Q: What does HSE06 give for tetragonal HfCuAg (I4mm) (remark: doubtful: it includes the strain energy of another functional's geometry)?
A: The formation energy from the elements is 0.00 eV/atom.

Task: estimate the r2SCAN result for KZnAs (P-6m2).
Answer: formation energy from the elements -0.60 eV/atom

Q: What does r2SCAN give for cubic MgRuIrGa (F-43m)?
A: The formation energy from the elements is -0.30 eV/atom.

Q: What does PBEsol give for tetragonal Cu2NiPt (P4/mmm)?
A: The formation energy from the elements is -0.06 eV/atom.

Q: What does RPA@r2SCAN give for cubic LaCuSn (F-43m)?
A: The formation energy from the elements is -0.65 eV/atom.

Q: What does PET-MAD-S 1.6 (machine-learned potential) give for orthorhombic Sc2Al3AgSe8 (Imm2)?
A: The formation energy from the elements is -1.21 eV/atom.

Q: What does r2SCAN+SOC give for orthorhombic Cs3RbSb2F10 (Amm2) (remark: doubtful: it includes the strain energy of another functional's geometry)?
A: The formation energy from the elements is -2.83 eV/atom.

Task: estimate the optB86b-vdW result for monoclinic BaSrLa2Au4Sn4 (C2/m) (remark: doubtful: it includes the strain energy of another functional's geometry).
Answer: formation energy from the elements -0.81 eV/atom

Q: What does N12 give for cubic CuAu3I4 (P-43m)?
A: The formation energy from the elements is 0.02 eV/atom.

Q: What does PET-MAD-S 1.6 (machine-learned potential) give for tetragonal LaScAuSi2 (I-4m2)?
A: The formation energy from the elements is -0.84 eV/atom.

Task: estimate the HSE06 result for Ta2WNbP4 (P-6m2) (remark: doubtful: it includes the strain energy of another functional's geometry).
Answer: formation energy from the elements -0.95 eV/atom

Q: What does r2SCAN give for tetragonal InGa2PAs2 (I-4m2)?
A: The formation energy from the elements is -0.42 eV/atom.

Task: estimate the r2SCAN+D3(BJ) result for tetragonal MgAl2Se4 (I-4).
Answer: formation energy from the elements -1.16 eV/atom

Q: What does PET-OMat-S (machine-learned potential) give for trigonal LiScTe2 (P3m1)?
A: The formation energy from the elements is -1.17 eV/atom.

Task: estimate the PBEsol result for orthorhombic BaSr3SSe3 (Pmmm).
Answer: formation energy from the elements -2.09 eV/atom

Task: estimate the PET-OMat-S (machine-learned potential) result for theta-Al2Cu.
Answer: formation energy from the elements -0.14 eV/atom
Measurements on it find a formation enthalpy of -9.75 kcal/mol (298 K).